Calculated properties

CaZnF4 (space group Cmmm), Al substituting for Ca, 1 in 4 by PBEsol → a 6.854 Å, lattice constant b 6.989 Å, c-axis length 3.312 Å, average distance from the dopant site to its 6 nearest neighbors 1.845 Å, ΔV_atom/V_atom -2.737 %
Al1 N2 W1 (space group P3m1), Co incorporated on the Al sublattice, 25% Co substitution by PBEsol → a 2.990 Å, c-axis length 5.650 Å, average distance from the dopant site to its 4 nearest neighbors 1.847 Å, ΔV_atom/V_atom -0.894 %
Ge1 Si3 (space group R3m), (0001) biaxial strain ε = +4.5% (a {111} plane of the underlying cubic structure) by PBE → a 4.096 Å, c-axis length 18.89 Å
epsilon-molybdenum trioxide, W incorporated on the Mo sublattice, 1 of 8 replaced by rev-vdW-DF2 → a 3.886 Å, lattice constant b 3.711 Å, c-axis length 7.268 Å, average distance from the dopant site to its 4 nearest neighbors 1.853 Å, ΔV_atom/V_atom -0.105 %
C3 Hf5 N2 (space group C2/m), S incorporated on the C sublattice (site 1 of 2), 1 of 9 replaced by r2SCAN → a 5.687 Å, lattice constant b 3.284 Å, c-axis length 13.49 Å, average distance from the dopant site to its 6 nearest neighbors 2.509 Å, ΔV_atom/V_atom 2.499 %
Ir1 Ni2 Pt1 Si4 (space group Pm), Pd incorporated on the Ni sublattice (site 2 of 2), (100) biaxial strain ε∥ = -1% (ordered-cell indexing), 25% Pd by PBE → a 5.474 Å, lattice constant b 3.459 Å, c-axis length 5.816 Å, average distance from the dopant site to its 10 nearest neighbors 2.642 Å, ΔV_atom/V_atom 1.670 %
Ag11CuSn4 (space group Fmm2), As substituting for Sn (site 1 of 2), 1 in 8 by PBE → a 9.549 Å, lattice constant b 12.00 Å, c-axis length 10.57 Å, average distance from the dopant site to its 12 nearest neighbors 2.978 Å, ΔV_atom/V_atom -0.785 %
Au3 Cu3 Sn2 (space group Amm2), Ag incorporated on the Au sublattice (site 2 of 2), 8.33% Ag substitution by PBEsol → a 4.361 Å, lattice constant b 5.990 Å, c-axis length 10.11 Å, average distance from the dopant site to its 12 nearest neighbors 2.886 Å, ΔV_atom/V_atom -0.219 %
Hf1 S4 Zr1 (space group P-3m1), Ti incorporated on the Zr sublattice, 1 of 9 replaced by PBE+D3(BJ) → a 3.611 Å, c-axis length 11.46 Å, average distance from the dopant site to its 6 nearest neighbors 2.450 Å, ΔV_atom/V_atom -0.894 %
D022 TiAl3 (space group I4/mmm) by PBEsol → a 3.815 Å, c-axis length 8.559 Å, volumetric mass density 3.433 g/cm3, ⟨dNN⟩ 2.698 Å, Ti–neighbour distance averaged over the 12 closest atoms 2.810 Å; vs expt.: a = 3.846, c = 8.594 Å (D0_22), density = 3.45 g/cm³ (D0_22)
Ni3 Sb2 Sn2 (space group C2/m), Si incorporated on the Sb sublattice, (001) biaxial strain ε∥ = -1% (ordered-cell indexing), 25% Si by PBE → a 12.22 Å, lattice constant b 4.054 Å, c-axis length 5.191 Å, average distance from the dopant site to its 5 nearest neighbors 2.456 Å, ΔV_atom/V_atom -2.749 %
Al2 Ga1 P3 (space group P3m1) by PBE → a 3.894 Å, c-axis length 9.532 Å
Au3CuNi2Sn2 (space group Amm2), Ag substituting for Cu, 1 in 4 by PBEsol (remark: doubtful) → a 4.281 Å, lattice constant b 5.804 Å, c-axis length 10.41 Å
Ga1 N4 Sc1 Y2 (space group R3m), Cd incorporated on the Ga sublattice, 1 of 4 replaced by PBEsol → a 3.316 Å, c-axis length 31.49 Å, average distance from the dopant site to its 6 nearest neighbors 2.347 Å, ΔV_atom/V_atom 1.921 %
In1 N5 Sc4 (space group Immm) by r2SCAN → a 3.219 Å, lattice constant b 4.544 Å, c-axis length 16.03 Å, volumetric mass density 5.167 g/cm3, ⟨dNN⟩ 2.243 Å, separation of the closest pair of atoms 2.220 Å
ZrTiAl2Sb2 (space group F222) by PBE → a 5.451 Å, lattice constant b 9.292 Å, c-axis length 9.485 Å
LiAgP2S6 (space group C2), As substituting for S (site 4 of 4), 16.7% As by PBEsol → a 10.74 Å, lattice constant b 6.990 Å, c-axis length 6.402 Å, average distance from the dopant site to its nearest neighbor 2.204 Å, ΔV_atom/V_atom -0.545 %
PdNiSi2 (space group P21/m) by PBEsol → a 5.353 Å, lattice constant b 3.390 Å, c-axis length 5.834 Å, volumetric mass density 6.943 g/cm3, ⟨dNN⟩ 2.326 Å, interaxial angle β in the conventional cell 90.45 °
orthorhombic thallium iodide, Br incorporated on the I sublattice, 1 of 12 replaced by r²SCAN+rVV10 → a 4.576 Å, lattice constant b 12.81 Å, c-axis length 5.152 Å, average distance from the dopant site to its 7 nearest neighbors 3.477 Å, ΔV_atom/V_atom -1.138 %
B2 Cr1 Mn1 (space group Amm2) by PBEsol → a 2.911 Å, lattice constant b 2.918 Å, c-axis length 7.633 Å
Hf1 Nb1 O8 Ti2 (space group Cmm2) by PBEsol → a 6.619 Å, lattice constant b 6.691 Å, c-axis length 6.079 Å
Al1 In1 N6 Sc4 (space group C2/m) by PBEsol → a 5.467 Å, lattice constant b 9.368 Å, c-axis length 5.459 Å, volumetric mass density 5.113 g/cm3, ⟨dNN⟩ 2.162 Å, interaxial angle β in the conventional cell 109.6 °
Ag1 Al2 Cu1 (space group P4mm) by PBEsol → a 2.800 Å, c-axis length 7.578 Å, volumetric mass density 6.298 g/cm3, ⟨dNN⟩ 2.663 Å, separation of the closest pair of atoms 2.550 Å
InGaCuO4 (space group R3m) by PBE → a 3.426 Å, c-axis length 24.84 Å